1. Cd5Zn5S2Te8 (P1, No. 1), Al at the Zn position (Al(Zn)) (site 1 of 5), 1/10 substitution: PBEsol cell length a 4.349 angstrom, lattice constant b 7.576 angstrom, c 17.97 angstrom, average distance from the dopant site to its 4 nearest neighbors 2.677 angstrom, volume change per atom 1.045 %
2. SnSi2Ge3 (Pmn21), Al substituting for Si (site 1 of 2), 1 in 8: r2SCAN cell length a 4.056 angstrom, lattice constant b 12.18 angstrom, c 5.761 angstrom, average distance from the dopant site to its 4 nearest neighbors 2.462 angstrom, volume change per atom 0.874 %
3. TaNbC2 (P-6m2, No. 187): PBEsol cell length a 3.685 angstrom, c 4.390 angstrom, crystallographic density D_x 9.584 g/cm^3, average nearest-neighbor distance 2.127 angstrom, shortest interatomic distance d_min 2.127 angstrom
4. Ni8GeSi7 (Cm): r2SCAN cell length a 11.21 angstrom, lattice constant b 6.664 angstrom, c 5.173 angstrom, conventional-cell β 90.06 deg
5. Bi2InSbTe6 (Cm, No. 8): PBE+D3(BJ) cell length a 20.11 angstrom, lattice constant b 4.337 angstrom, c 7.480 angstrom, crystallographic density D_x 7.289 g/cm^3, average nearest-neighbor distance 3.014 angstrom, conventional-cell β 97.31 deg
6. Ti2NbN3 (Immm, No. 71): PBE cell length a 3.036 angstrom, lattice constant b 4.310 angstrom, c 9.165 angstrom, crystallographic density D_x 6.388 g/cm^3, average nearest-neighbor distance 2.129 angstrom, shortest interatomic distance d_min 2.119 angstrom
7. Ga6P5N (Cm), Cd substituting for Ga (site 2 of 4), 1 in 18: PBEsol cell length a 6.467 angstrom, lattice constant b 11.15 angstrom, c 6.569 angstrom, ⟨d_NN⟩ at the dopant site 2.309 angstrom, volume change per atom 1.056 %
8. 8H-carborundum (P6_3mc, No. 186), Al at the Si position (Al(Si)) (site 1 of 4), x_Al = 12.5%: PBEsol cell length a 3.086 angstrom, c 20.50 angstrom, average distance from the dopant site to its 4 nearest neighbors 1.995 angstrom, volume change per atom 2.044 %
9. defect chalcopyrite ZnGa2S4 (I-4), N substituting for S, 1 in 20: r2SCAN cell length a 5.280 angstrom, c 10.34 angstrom, average distance from the dopant site to its 3 nearest neighbors 1.960 angstrom, volume change per atom -1.748 %
10. rock salt hafnium(IV) carbide (Fm-3m, No. 225): PBEsol cell length a 4.617 angstrom, crystallographic density D_x 12.86 g/cm^3, average nearest-neighbor distance 2.308 angstrom, shortest interatomic distance d_min 2.308 angstrom [experiment: a = 4.648 Å (B1), density 12.7 g/cm³ (cubic)]
11. TaNbN2 (Pmc21): PBE cell length a 3.204 angstrom, lattice constant b 5.725 angstrom, c 5.679 angstrom
12. TaMoS4, freestanding sheet: PBEsol cell length a 3.234 angstrom, lattice constant b 5.609 angstrom, out-of-plane distance between the outermost atoms 3.115 angstrom
13. VSnS2Se2 (Pm, No. 6): PBE+D3(BJ) cell length a 5.703 angstrom, lattice constant b 3.459 angstrom, c 6.487 angstrom, crystallographic density D_x 5.086 g/cm^3, average nearest-neighbor distance 2.446 angstrom, conventional-cell β 91.91 deg
14. rutile MgF2 (P42/mnm), Ag substituting for Mg, under +1.5% of biaxial strain in the (001) plane, 1 in 8: PBE cell length a 4.754 angstrom, c 3.150 angstrom, average distance from the dopant site to its 6 nearest neighbors 2.221 angstrom, volume change per atom 3.026 %
15. GaAl3O6 (R3, No. 146), Si at the Ga position (Si(Ga)), 1/4 substitution: PBE cell length a 4.878 angstrom, c 13.27 angstrom, average distance from the dopant site to its 6 nearest neighbors 1.862 angstrom, volume change per atom 0.388 %
16. Hf4S2Se3Te3 (P3m1, No. 156): PBE+D3(BJ) cell length a 3.743 angstrom, c 24.96 angstrom
17. CuCoAl2 (P4/mmm, No. 123): LDA cell length a 2.816 angstrom, c 5.909 angstrom, crystallographic density D_x 6.254 g/cm^3, average nearest-neighbor distance 2.454 angstrom, shortest interatomic distance d_min 2.428 angstrom
18. SrHfP2 (R-3m), Eu substituting for Sr, 1 in 7: PBEsol cell length a 3.848 angstrom, c 20.25 angstrom, average distance from the dopant site to its 6 nearest neighbors 2.914 angstrom, volume change per atom -1.047 %
19. NbWS4 (Pm, No. 6): PBE+D3(BJ) cell length a 6.198 angstrom, lattice constant b 3.227 angstrom, c 11.06 angstrom, crystallographic density D_x 6.290 g/cm^3, average nearest-neighbor distance 2.424 angstrom, conventional-cell β 104.7 deg
20. D022 tantalum trialuminide, Hf at the Ta position (Hf(Ta)), 1/9 substitution: PBEsol cell length a 3.839 angstrom, c 8.542 angstrom, average distance from the dopant site to its 12 nearest neighbors 2.834 angstrom, volume change per atom 0.876 %
21. VW (Cmmm, No. 65): PBE cell length a 3.100 angstrom, lattice constant b 4.447 angstrom, c 4.308 angstrom, crystallographic density D_x 13.13 g/cm^3, average nearest-neighbor distance 2.654 angstrom, shortest interatomic distance d_min 2.654 angstrom
22. SiRu (P4/mmm, No. 123), Pt at the Ru position (Pt(Ru)), -0.8% biaxial strain in the (001) plane, 1/16 doping: PBEsol cell length a 2.886 angstrom, c 2.950 angstrom, average distance from the dopant site to its 8 nearest neighbors 2.571 angstrom, volume change per atom 0.850 %
23. scandium sesquioxide (R-3c, No. 167): PBEsol cell length a 5.312 angstrom, c 14.13 angstrom, crystallographic density D_x 3.979 g/cm^3, average nearest-neighbor distance 2.056 angstrom, shortest interatomic distance d_min 2.056 angstrom [experiment: Sc2O3 (cubic, Ia-3): density 3860 kg/m³]
24. epsilon-diindium trisulfide, Pb at the In position (Pb(In)), 1/12 substitution: PBE cell length a 6.690 angstrom, c 17.98 angstrom, average distance from the dopant site to its 6 nearest neighbors 2.819 angstrom, volume change per atom 1.877 %
25. germanium(IV) oxide (C2/m, No. 12): PBE cell length a 11.33 angstrom, lattice constant b 3.738 angstrom, c 6.644 angstrom
26. Ni4AuCuSn2 (R-3m, No. 166): PBEsol cell length a 4.234 angstrom, c 20.94 angstrom
27. Cd2HgZnS4 (P3m1, No. 156), As at the S position (As(S)) (next to 3 Cd and 1 Hg), x_As = 25%: PBEsol cell length a 3.982 angstrom, c 13.91 angstrom, average distance from the dopant site to its 4 nearest neighbors 2.605 angstrom, volume change per atom 1.396 %
28. hexagonal trilithium phosphide (P6_3/mmc, No. 194), S at the P position (S(P)), 1/6 substitution: PBE cell length a 4.211 angstrom, c 7.554 angstrom, average distance from the dopant site to its 11 nearest neighbors 2.679 angstrom, volume change per atom -0.633 %
29. BaNi2As2 (C2/m, No. 12): PBEsol cell length a 12.10 angstrom, lattice constant b 4.113 angstrom, c 4.143 angstrom, crystallographic density D_x 6.906 g/cm^3, average nearest-neighbor distance 2.528 angstrom, conventional-cell β 109.3 deg
30. Be2BiI (P3m1, No. 156): PBEsol cell length a 4.134 angstrom, c 6.889 angstrom, crystallographic density D_x 5.765 g/cm^3, average nearest-neighbor distance 2.466 angstrom, shortest interatomic distance d_min 2.408 angstrom
31. GaTeCl, Sn at the Ga position (Sn(Ga)) in a sheet, 1/12 substitution: r2SCAN cell length a 4.142 angstrom, lattice constant b 5.975 angstrom, out-of-plane distance between the outermost atoms 5.355 angstrom, ⟨d_NN⟩ at the dopant site 2.397 angstrom, ΔA_atom/A_atom 2.146 %
32. MgZnW2O8 (P2, No. 3), Cl at the O position (Cl(O)) (site 2 of 4), 1/16 substitution: PBE cell length a 4.864 angstrom, lattice constant b 5.949 angstrom, c 5.067 angstrom, average distance from the dopant site to its 3 nearest neighbors 2.466 angstrom, volume change per atom 6.980 %